First-principles data

MgHgZn2O4 (space group P3m1); DFT (PBE); computed E_gap 0.0 eV